DFT results

Crystal  Symmetry  Case  Functional  Remark  Result
beta-Ga2O3  C2/m  Li on Ga's site, in its lowest form at each charge  HSE  its two charges lie on unlike sites or axes; not checked against measurements  charge-state transition level (2-/-) referenced to the VBM 1.61 eV; d(ET − EV)/dp, -1/-2 level 12 meV/GPa; d(EC − ET)/dp, -1/-2 level 34 meV/GPa
in-plane Te divacancy in free-standing monolayer GaTe  -  -  dielectric-dependent range-separated hybrid r²SCAN  such values missed their lab check  charge-state transition level (2-/-) referenced to the VBM 2.29 eV; charge-state transition level (2-/-) under the CBM 0.54 eV; ε(-1/-2) vs. vacuum -3.79 eV
wurtzite AlN  P63mc  Ni on Al's site, in its lowest form at each charge  r²SCAN  not checked against measurements  charge-state transition level (2-/-) referenced to the VBM 4.18 eV; d(ET − EV)/dp, -1/-2 level 13 meV/GPa; d(EC − ET)/dp, -1/-2 level 29 meV/GPa
InAl7N8  Cm  substitutional ruthenium impurity at the aluminum site, ordered-alloy cell, site 4b, N coordination number 4, mean interatomic distance to these N atoms 1.90 Å  r²SCAN with HSE06 band edges  less sure for a partly filled d or f shell; a charge may not be stable; the host's gap may be too narrow  charge-state transition level (2-/-) referenced to the VBM 4.27 eV; charge-state transition level (2-/-) under the CBM 0.26 eV